initially bare Si(100), with buckled dimers (p(2×2)), after adding 13.5 F per nm², one impact of a neutral 25 eV Xe atom, incident along the normal, on a line that passes 0.72 Å from F 1.0 Å above the top and 1.81 Å from Si 0.2 Å below the top, slab at 0 K, at the moment of the greatest force on the projectile
functional: RPBE on r²SCAN geometries
remark: not checked against measurements; one trajectory, not a mean
potential energy (relative to the slab at rest and the projectile far away): 5.77 eV